DFT results

Ru (P63/mmc), interstitial F at the coherent twin boundary on (10-11) | RPBE on r2SCAN geometries (remark: not checked against measurements) | segregation energy (on the lowest site in the fault, negative if bound): -1.248 eV
elemental rhodium (Fm-3m, #225), Y on Rh's site at the top of the slip by 1/6[11-2] on (111) | PBEsol on r2SCAN geometries (remark: not checked against measurements) | segregation energy (on the site nearest the fault plane, negative if bound): -0.311 eV
iridium (Fm-3m, #225), Mo on Ir's site at the top of the slip by 1/6[11-2] on (111) | PBEsol on r2SCAN geometries (remark: not checked against measurements) | segregation energy (on the site nearest the fault plane, negative if bound): 0.053 eV | segregation energy (on the lowest site near the fault, negative if bound): -0.151 eV
scandium trialuminide (Pm-3m, #221), Mn on Sc's site at the antiphase boundary on (111), displacement vector 1/2[1-10] | RPBE on r2SCAN geometries (remark: not checked against measurements; the reference site may not be converged) | segregation energy (on the site nearest the fault plane, negative if bound): -0.450 eV
boron monophosphide (F-43m, #216), Ge on P's site at the coherent twin boundary on (111), ortho-twin, in the -1 charge state | HSE06 on r2SCAN geometries (VASP) (remark: not checked against measurements; uncertain by about 0.005 eV from the potential step across the fault) | segregation energy (on the site nearest the fault plane, negative if bound, from the side of the polar fault on which the guest's energy is lower): -0.085 eV
aluminium (Fm-3m, #225), Au on Al's site at the intrinsic stacking fault on (111) | r2SCAN (VASP) (remark: not checked against measurements) | segregation energy (on the site nearest the fault plane, negative if bound): 0.019 eV | segregation energy (on the lowest site near the fault, negative if bound): -0.033 eV
elemental silicon (P63/mmc, #194), interstitial Na at the I3 (T2) stacking fault on (0001), q = +1 | r2SCAN (VASP) (remark: not checked against measurements) | segregation energy (on the lowest site in or beside the fault, negative if bound): 0.010 eV
metallic silver (Fm-3m, #225), Sn on Ag's site at the intrinsic stacking fault on (111) | PBEsol on rescaled r2SCAN geometries (VASP) (remark: not checked against measurements) | segregation energy (on the site nearest the fault plane, negative if bound): -0.063 eV
GaAs (F-43m), Sn on As's site at the intrinsic stacking fault on (111), charge -1 | r2SCAN (VASP) (remark: not checked against measurements; uncertain by about 0.005 eV from the potential step across the fault) | segregation energy (on the site nearest the fault plane, negative if bound, from the side of the polar fault on which the guest's energy is lower): -0.015 eV
W (Im-3m), Co on W's site at the top of the slip by 1/2[1-11] on (110) | PBEsol on r2SCAN geometries (remark: not checked against measurements) | segregation energy (on the site nearest the fault plane, negative if bound): -0.753 eV
O in place of one Si atom 2.5 Å below the Ni/Si-terminated NiSi(111) surface, axes b < a < c, O relaxes off the site | r2SCAN+rVV10 on rescaled rev-vdW-DF2 geometries (remark: the same calculation in rev-vdW-DF2 missed its lab check on pure metals; a whole plane shifted sideways, so it may depend on the slab's size; metastable, as the impurity lies over 1 eV lower away from the site; reference state: a whole plane shifted sideways, so it may depend on the slab's size) | segregation energy (from the like site 4.9 Å deep, negative if this site is favored): -0.09 eV
zinc monoselenide (F-43m, #216), N on Se's site at the coherent twin boundary on (111), ortho-twin, in the -1 charge state | DFT (r2SCAN) (remark: not checked against measurements) | segregation energy (on the site nearest the fault plane, negative if bound, from the side of the polar fault on which the guest's energy is lower): 0.026 eV | segregation energy (on the lowest site near the fault, negative if bound, from the side of the polar fault on which the guest's energy is lower): 0.008 eV
one zinc atom incorporated on the cobalt sublattice of CoSi at 0.1 Å below the Co/Si-terminated (100) face | RPBE on rescaled rev-vdW-DF2 geometries (remark: the same calculation in rev-vdW-DF2 missed its lab check on pure metals) | segregation energy (from the like site 4.3 Å deep, negative if this site is favored): -1.49 eV
substitutional W atom in the top layer of Pt(111) | rev-vdW-DF2 (remark: this method missed its lab check on pure metals; reference state: run without spin, though it may be magnetic) | segregation energy (from the like site 4.6 Å deep, negative if this site is favored): 1.08 eV
GaN (P63mc), interstitial Li at the prismatic stacking fault on (11-20), with a shift of 1/2[1-101], charge +1 | HSE06 on r2SCAN geometries (remark: not checked against measurements) | segregation energy (on the lowest site in the fault, negative if bound): -0.870 eV
aluminium nitride (P63mc, #186), Sb on N's site at the inversion domain boundary of the type IDB* on (10-10), q = 0 | HSE06 on r2SCAN geometries (remark: not checked against measurements) | segregation energy (on the site nearest the fault plane, negative if bound): 0.208 eV | segregation energy (on the lowest site near the fault, negative if bound): -0.057 eV